Simulation summary

- rhombohedral Ir1 Li1 O6 Sr3 (space group R-3c, #167), cobalt replacing iridium (CoIr), site fraction 1/4: r2SCAN meta-GGA (remark: doubtful: the run may have ended in a false, metastable or unconverged electronic or spin state) mean density of states in a window of roughly ±0.4 eV centred on EF 0.288 states/eV per atom, spin polarization near the Fermi level -92.70 %, maximum local spin moment 1.182 Bohr magnetons
- Sr2IrAuC (space group P4/mmm): MS0 mean density of states in a window of roughly ±0.4 eV centred on EF 0.341 states/eV per atom
- tetragonal Au1 La2 Sb4 (space group P-4m2, #115), tin replacing antimony (SnSb) (site 2 of 3), 12.5% Sn-doped: r2SCAN meta-GGA (remark: doubtful) mean density of states in a window of roughly ±0.4 eV centred on EF 0.431 states/eV per atom
- cubic Ba1 In1 Pt4 (space group F-43m, #216), neutral barium vacancy defect (VBa), 24-atom simulation cell: HSEsol mean density of states in a window of roughly ±0.4 eV centred on EF 0.446 states/eV per atom
- orthorhombic Ni1 Si1 Ta1 (space group Pnma, #62): TM mean density of states in a window of roughly ±0.4 eV centred on EF 0.564 states/eV per atom
- monoclinic Pd1 S6 Ta2 (space group C2/m, #12): rev-vdW-DF2 mean density of states in a window of roughly ±0.4 eV centred on EF 0.131 states/eV per atom
- tetragonal Ir6 Rh1 V1 (space group P4/mmm, #123), neutral vanadium-on-iridium antisite defect (next to 8 Ir, 2 Rh and 2 V), 32-atom simulation cell: HSE06 hybrid DFT mean density of states in a window of roughly ±0.4 eV centred on EF 0.640 states/eV per atom
- rhombohedral Ca2 Ga1 Mg3 (space group R-3m, #166): optB86b-vdW mean density of states in a window of roughly ±0.4 eV centred on EF 0.626 states/eV per atom
- CoPtSe4, Al substituting for Co in a sheet, 1 in 6: HSEsol mean density of states in a window of roughly ±0.4 eV centred on EF 0.308 states/eV per atom
- tetragonal Se1 Ta2 (space group P4/nmm, #129), iridium replacing tantalum (IrTa) (13-fold site), site fraction 1/16: r2SCAN+D3(BJ) mean density of states in a window of roughly ±0.4 eV centred on EF 0.507 states/eV per atom
- tetragonal Cu1 Pd6 Pt1 (space group P4/mmm, #123): HSE12 mean density of states in a window of roughly ±0.4 eV centred on EF 0.898 states/eV per atom
- La2Rh4AlGe3 (space group P-4m2), neutral Rh vacancy (site 1 of 3), 30-atom cell: rev-vdW-DF2 mean density of states in a window of roughly ±0.4 eV centred on EF 0.633 states/eV per atom
- monoclinic Bi4 In5 Sn2 (space group P2/m, #10), neutral indium vacancy defect (VIn) (site 2 of 3), 33-atom simulation cell: PBEsol+D3(BJ) (remark: doubtful) mean density of states in a window of roughly ±0.4 eV centred on EF 0.489 states/eV per atom
- Mo2V2S3Se5 (space group P3m1), Bi substituting for V (next to 6 Se), 1 in 6: rev-vdW-DF2 mean density of states in a window of roughly ±0.4 eV centred on EF 0.382 states/eV per atom, spin polarization near the Fermi level -13.22 %, net magnetic moment of the simulation cell (spin only) 1.681 Bohr magnetons, maximum local spin moment 0.668 Bohr magnetons
- trigonal Hf1 N4 Nb2 V1 (space group P3m1, #156), neutral hafnium-on-niobium antisite defect (Hf_Nb) (site 1 of 2), 32-atom simulation cell: r2SCAN meta-GGA mean density of states in a window of roughly ±0.4 eV centred on EF 0.317 states/eV per atom
- tetragonal Se4 V5 (space group I4/m, #87), silicon replacing vanadium (Si_V) (12-fold site), 10% Si-doped: mTASK mean density of states in a window of roughly ±0.4 eV centred on EF 0.445 states/eV per atom
- trigonal As4 Ti1 Zr3 (space group P3m1, #156), neutral arsenic vacancy defect (VAs) (site 2 of 4), 32-atom simulation cell: optB86b-vdW mean density of states in a window of roughly ±0.4 eV centred on EF 0.492 states/eV per atom
- tetragonal Mo1 Rh6 Sn1 (space group P4/mmm, #123): HSE06 hybrid DFT mean density of states in a window of roughly ±0.4 eV centred on EF 0.431 states/eV per atom
- monoclinic Pd4 Y1 Zn8 (space group C2/m, #12), neutral zinc vacancy defect (VZn) (12-fold site), 26-atom simulation cell: r2SCAN meta-GGA mean density of states in a window of roughly ±0.4 eV centred on EF 0.434 states/eV per atom
- orthorhombic B20 Na3 (space group Cmmm, #65), neutral boron vacancy defect (VB) (site 4 of 6), 46-atom simulation cell: DFT-LDA mean density of states in a window of roughly ±0.4 eV centred on EF 0.072 states/eV per atom
- tetragonal Be1 Cu2 Ge1 Se4 (space group I-42m, #121), arsenic replacing selenium (AsSe), site fraction 1/16: HSE12 mean density of states in a window of roughly ±0.4 eV centred on EF 0.118 states/eV per atom
- monoclinic Hf2 Pd1 Sb1 Ti4 (space group Pm, #6): LAK mean density of states in a window of roughly ±0.4 eV centred on EF 0.978 states/eV per atom
- Pt5Zn3 (space group Cmmm), neutral Zn vacancy (next to 10 Pt and 2 Zn), 32-atom cell: r2SCAN meta-GGA mean density of states in a window of roughly ±0.4 eV centred on EF 0.521 states/eV per atom
- tetragonal Al4 Ir2 Ni1 Ru1 (space group P4mm, #99), copper replacing iridium (CuIr) (14-fold site), site fraction 1/8: MS-PBEl mean density of states in a window of roughly ±0.4 eV centred on EF 0.299 states/eV per atom
- HfWSi (space group Pnma), Ti substituting for Hf, 1 in 8: HSE06 hybrid DFT mean density of states in a window of roughly ±0.4 eV centred on EF 0.313 states/eV per atom
- trigonal C3 Cr2 Ta4 (space group P3m1, #156), neutral chromium self-interstitial (Crᵢ), 36-atom simulation cell: r2SCAN meta-GGA mean density of states in a window of roughly ±0.4 eV centred on EF 0.468 states/eV per atom
- Sc5Si3 (space group P63/mcm), Cd substituting for Sc (15-fold site), 1 in 20: HSE06 hybrid DFT mean density of states in a window of roughly ±0.4 eV centred on EF 0.440 states/eV per atom
- hexagonal As2 P3 Ta5 (space group P-6m2, #187), neutral phosphorus vacancy defect (VP) (site 2 of 2), 30-atom simulation cell: BEEF-vdW mean density of states in a window of roughly ±0.4 eV centred on EF 0.317 states/eV per atom
- cubic Ru2 Sc1 Zr1 (space group Fm-3m, #225), neutral ruthenium vacancy defect (VRu), 32-atom simulation cell: r2SCAN meta-GGA (remark: doubtful: the average over energy may be far from the value at the Fermi level itself, and can even change the other way) mean density of states in a window of roughly ±0.4 eV centred on EF 0.461 states/eV per atom
- 2H-TaS₂ (space group P6₃/mmc, #194), chlorine replacing sulfur (ClS), site fraction 1/16: r2SCAN+rVV10 (remark: doubtful: the cells may differ in a second way, such as a distortion that only some of them made, so their differences needn't come from the stated change) mean density of states in a window of roughly ±0.4 eV centred on EF 0.469 states/eV per atom
- orthorhombic Pb1 Rh3 (space group Fmmm, #69): DFT (PBEsol) (remark: doubtful: it relaxed to a cell whose proportions differ from the given one's by over 8%) mean density of states in a window of roughly ±0.4 eV centred on EF 1.133 states/eV per atom, VRH shear modulus G 74.39 GPa, Hill-averaged Young's modulus 199.9 GPa, elastic stiffness constant C11 289.5 GPa, elastic stiffness constant C12 171.5 GPa, elastic stiffness constant C13 175.4 GPa
- beta-LiPb, indium replacing lead (InPb), site fraction 1/16: LAK mean density of states in a window of roughly ±0.4 eV centred on EF 0.325 states/eV per atom